With DFT (r2SCAN), we obtain for the (100) surface of Zr4PtSi4 in P21/c an E_surf of 1.65 J m-2.